DFT results

When an O atom (bonded to 1 In, 1 Ga and 2 Zn; to 1 Ga and 2 Zn without the defect; 2.89 Å from the defect) at interstitial H (charge -1; as H on metal; nearest metals Zn at 1.7 Å, Ga at 1.8 Å, Zn at 2.7 Å, Ga at 2.9 Å and Zn at 3.0 Å) in non-crystalline InGaZnO4 is calculated with LAK on r²SCAN geometries (remark: such values missed their lab check; a learned potential made the glass; usually not the lowest form at this charge), the quadrupole coupling C_Q of ¹⁷O is 1.96 MHz.